{"formula": "Zr4Pd2BiSb5", "sg": "I-42m, tetragonal", "xc": "PET-OMat-S (machine-learned potential)", "bulk modulus B [GPa]": 91}
{"formula": "Ba2Au3Cu", "sg": "Fmmm, orthorhombic", "case": "H(i) (q = 0) center, 36-atom simulation cell, with respect to the elemental phases", "xc": "r2SCAN", "formation energy [eV]": -0.11}
{"formula": "Cd2Zn4SeTe5", "sg": "P1, triclinic", "case": "Sb(Zn) center (site 1 of 4), 1 in every 8 substituted", "xc": "r2SCAN", "theoretical largest Eg near the Fermi energy [eV]": 0.555, "theoretical energy separation between the highest filled and lowest empty states [eV]": 0.000}
{"formula": "Mg3Sc4Cu", "sg": "P4/mmm, tetragonal", "case": "(110) slab, 6.9 Å thick film", "xc": "r2SCAN", "average distance from each atom to its closest neighbor [angstrom]": 2.929, "slab thickness d between the centres of the outermost atoms [angstrom]": 4.571, "shortest interatomic distance [angstrom]": 2.625}